## Ca2Pt2Ga (Immm)
r²SCAN results
density: 8.49 g/cm³
energy above competing phases: 24 meV/atom
cohesive energy: 4.70 eV/atom
states at Fermi level: 0.40 per eV per atom

## monoclinic TaO2(ClO2) (P21, monoclinic)
r2SCAN+rVV10 results
density: 5.42 g/cm³
energy above competing phases: 227 meV/atom
cohesive energy: 5.16 eV/atom

## NbAlB4 (P6/mmm)
r²SCAN results
phonon-limited resistivity at 300 K along the best direction: 7.15 μΩ cm
ratio of the highest to the lowest resistivity by direction: 1.54
phonon-limited resistivity at 77 K by Ziman's formula in r2SCAN: 0.46 μΩ cm
rise of the phonon-limited resistivity with temperature at 300 K in r2SCAN: 0.489 % per K
Drude lifetime of the electrons at 300 K in r2SCAN: 27.2 fs
plasma energy in r2SCAN: 4.71 eV

## BaPdPtIn2 (I4mm)
PBEsol results
logarithmic mean energy of the phonons that couple: 7.9 meV
London penetration depth without defects: 45 nm
coherence length without defects: 3071 nm
product of λ and the phonons' mean square energy: 45 meV²

## orthorhombic Cs2SiSb2 (Ibam, orthorhombic)
r2SCAN+rVV10 results
remark: without LO-TO splitting
top optical phonon: 362 cm-1

## hexagonal YCuSi (P63/mmc, hexagonal), wavelength: 633, thickness: 10
r2SCAN, for the best-conducting or the mean polarisation results
energy of the lowest plasmon for the best-conducting or the mean polarisation: 15.03 eV

## tetragonal Li2HgPb (P4/mmm, tetragonal)
PBEsol results
logarithmic mean energy of the phonons that couple: 7.2 meV
London penetration depth without defects: 33 nm
coherence length without defects: 526 nm
spread of the superconducting gap over the Fermi surface: 23 %
product of λ and the phonons' mean square energy: 138 meV²

## Sc2Zr2OSe6 (C2/m)
r2SCAN+rVV10 results
density: 4.89 g/cm³
cohesive energy: 5.56 eV/atom

## BaSrBiTaO6 (P21), temperature: 300, carriers: holes, doping: 19
r²SCAN results
electronic permittivity, as AMSET was given it: 4.9
static permittivity, as AMSET was given it: 50.8
polar phonon's effective energy: 59 meV
longitudinal modulus, as AMSET was given it: 170 GPa

## PbBr2 (P-3)
r²SCAN results
density: 5.55 g/cm³
energy above competing phases: 19 meV/atom
cohesive energy: 2.88 eV/atom
lab value: PbBr2 (Pnma): cohesive energy 2.42 eV per atom (heats of formation); PbBr2 (orthorhombic, Pnma): density 6.69 g/cm³ (298 K)

## tetragonal Ga4GeSiS2 (I-4, tetragonal)
r²SCAN results
net moment: 0.00 μB/atom

## rhombohedral Li2Ag2Sn (R-3m, rhombohedral)
r²SCAN results
net moment: 0.00 μB/atom

## Ga3Si2HSe3 (P-3m1)
r2SCAN+D4 results
volume: 22.3 Å³/atom

## orthorhombic BiAuO2 (Cmcm, orthorhombic)
r²SCAN results
density-of-states mass of the electrons: 0.34 mₑ
electron mass in the lightest direction: 0.22 mₑ
electron mass in the heaviest direction: 0.58 mₑ
electrons' distance to the next band at their edge: 0.90 eV
density-of-states mass of the holes: 3.98 mₑ
hole mass in the lightest direction: 0.72 mₑ

## trigonal Sn3SiS2F6 (P31m, trigonal)
r2SCAN+rVV10 results
calculated Kane energy of the transition across the least direct gap: 2.11 eV

## hexagonal CaPtAs (P63/mmc, hexagonal)
r²SCAN results
density: 8.01 g/cm³
energy above competing phases: 24 meV/atom
cohesive energy: 4.67 eV/atom
states at Fermi level: 0.68 per eV per atom

## rhombohedral CaTaN2 (R-3m, rhombohedral)
PBEsol, Reuss's bound at 300 K results
Reuss bulk modulus at 300 K by PBEsol: 204.3 GPa

## tetragonal LaBiO2Se (I4mm, tetragonal)
r²SCAN results
static permittivity: 41.7

## YSn2 (Cmcm)
PBEsol results
resistivity at 300 K of a square wire 8 nm wide: 28.1 μΩ cm

## rhombohedral CaCu4P2 (R-3m, rhombohedral)
r2SCAN+rVV10 results
energy of formation: -0.48 eV/atom

## cubic Na2PtIn (F-43m, cubic)
PBE results
energy of formation: -0.23 eV/atom

## phi-AgIn2 (I4/mcm, tetragonal)
PBEsol results
logarithmic mean energy of the phonons that couple: 8.0 meV
London penetration depth without defects: 31 nm
coherence length without defects: 721 nm
spread of the superconducting gap over the Fermi surface: 38 %
product of λ and the phonons' mean square energy: 56 meV²

## tetragonal VGaAl2 (P4/nmm, tetragonal)
r²SCAN results
net moment: 0.00 μB/atom

## rhombohedral KH3Cl4 (R3m, rhombohedral)
r2SCAN+rVV10 results
net moment: 0.00 μB/atom